DFT results

When CdAg2SiSSe3 (Cm) is calculated with r²SCAN, the shear modulus (Hill average) is 15.27 GPa, the Young's modulus (Hill average) is 41.95 GPa, the Poisson's ratio (Hill average) is 0.374, the longitudinal speed of sound in a polycrystal is 3.800 km/s and the transverse speed of sound in a polycrystal is 1.707 km/s.

We ran MACE-MPA-0 (machine-learned potential) on Ca4Ni4Cd (C2/m) and found that its shear modulus (Hill average) is 23.10 GPa, its Young's modulus (Hill average) is 59.27 GPa, its Poisson's ratio (Hill average) is 0.283, its longitudinal speed of sound in a polycrystal is 4.207 km/s, its transverse speed of sound in a polycrystal is 2.315 km/s and its elastic Debye temperature is 275.3 K.

We ran EAM (force field) on Al4Cu2Co (C2/m) (remark: doubtful: it relaxed to a cell whose proportions differ from the given one's by over 8%) and found that its shear modulus (Hill average) is 35.93 GPa, its Young's modulus (Hill average) is 96.13 GPa, its Poisson's ratio (Hill average) is 0.338, its longitudinal speed of sound in a polycrystal is 5.541 km/s, its transverse speed of sound in a polycrystal is 2.742 km/s and its elastic Debye temperature is 375.0 K.

We ran PET-MAD-S 1.6 (machine-learned potential) on PbNbTiHf (P4mm) and found that its shear modulus (Hill average) is 36.84 GPa, its Young's modulus (Hill average) is 99.04 GPa, its elastic constant C11 is 135.6 GPa, its elastic constant C12 is 112.5 GPa, its elastic constant C13 is 74.31 GPa and its elastic constant C33 is 161.1 GPa.

When CuAg9 (P4/m) is calculated with GFN1-xTB (tight binding), the shear modulus (Hill average) is 21.36 GPa, the Young's modulus (Hill average) is 60.18 GPa, the elastic constant C11 is 133.0 GPa, the elastic constant C12 is 95.69 GPa, the elastic constant C13 is 101.4 GPa and the elastic constant C33 is 127.8 GPa.

When AlGaPd2Zn4 (P-6m2) is calculated with PET-OMat-S (machine-learned potential), the shear modulus (Hill average) is 39.82 GPa, the Young's modulus (Hill average) is 105.8 GPa, the elastic constant C11 is 180.0 GPa, the elastic constant C12 is 90.24 GPa, the elastic constant C13 is 53.17 GPa and the elastic constant C33 is 173.5 GPa.

We ran SevenNet-0 (machine-learned potential) on Pt3AuY2 (P4mm) and found that its shear modulus (Hill average) is 24.27 GPa, its Young's modulus (Hill average) is 67.90 GPa, its elastic constant C11 is 130.1 GPa, its elastic constant C12 is 97.11 GPa, its elastic constant C13 is 91.22 GPa and its elastic constant C33 is 206.1 GPa.

We ran Stillinger-Weber (force field) on HgCd3SSe3 (Pm) and found that its shear modulus (Hill average) is 29.82 GPa, its Young's modulus (Hill average) is 75.85 GPa, its Poisson's ratio (Hill average) is 0.272, its longitudinal speed of sound in a polycrystal is 3.920 km/s, its transverse speed of sound in a polycrystal is 2.195 km/s and its elastic Debye temperature is 242.3 K.

We ran GGA-PBEsol on CsBrF6 (R-3m) and found that its shear modulus (Hill average) is 4.88 GPa, its Young's modulus (Hill average) is 12.81 GPa, its elastic constant C11 is 18.95 GPa, its elastic constant C12 is 7.56 GPa and its elastic constant C13 is 7.39 GPa.

When AgCa2LiCl6 (R3) is calculated with PET-MAD-S 1.6 (machine-learned potential), the shear modulus (Hill average) is 11.48 GPa, the Young's modulus (Hill average) is 30.83 GPa, the elastic constant C11 is 47.00 GPa, the elastic constant C12 is 26.00 GPa, the elastic constant C13 is 25.73 GPa and the elastic constant C33 is 45.90 GPa.

We ran GGA-PBEsol on LaBaNaBr6 (P3) and found that its shear modulus (Hill average) is 14.07 GPa, its Young's modulus (Hill average) is 36.66 GPa, its elastic constant C11 is 46.35 GPa, its elastic constant C12 is 20.73 GPa and its elastic constant C13 is 25.15 GPa.

When CrPd2Ag6 (C2/m) is calculated with MACE-MPA-0 (machine-learned potential), the shear modulus (Hill average) is 34.78 GPa, the Young's modulus (Hill average) is 93.41 GPa, the Poisson's ratio (Hill average) is 0.343, the longitudinal speed of sound in a polycrystal is 3.843 km/s, the transverse speed of sound in a polycrystal is 1.879 km/s and the elastic Debye temperature is 244.0 K.

We ran EAM (force field) on Co2PdFe9 (P4/mmm) and found that its shear modulus (Hill average) is 73.11 GPa, its Young's modulus (Hill average) is 193.3 GPa, its elastic constant C11 is 314.4 GPa, its elastic constant C12 is 79.10 GPa, its elastic constant C13 is 156.6 GPa and its elastic constant C33 is 220.6 GPa.

We ran EAM (force field) on Cu5Ti (F-43m) and found that its shear modulus (Hill average) is 47.97 GPa, its Young's modulus (Hill average) is 125.1 GPa, its elastic constant C11 is 155.2 GPa, its elastic constant C12 is 82.17 GPa, its elastic constant C44 is 57.59 GPa and its Poisson's ratio (Hill average) is 0.304.

We ran PET-OMat-S (machine-learned potential) on Ba2Mg4PbSn3 (P-4m2) and found that its shear modulus (Hill average) is 18.28 GPa, its Young's modulus (Hill average) is 46.75 GPa, its elastic constant C11 is 60.97 GPa, its elastic constant C12 is 20.79 GPa, its elastic constant C13 is 22.31 GPa and its elastic constant C33 is 64.43 GPa.

When CdPb3Se4 (P4/mmm) is calculated with GFN1-xTB (tight binding), the shear modulus (Hill average) is 31.44 GPa, the Young's modulus (Hill average) is 83.22 GPa, the elastic constant C11 is 127.2 GPa, the elastic constant C12 is 102.2 GPa, the elastic constant C13 is 21.08 GPa and the elastic constant C33 is 167.5 GPa.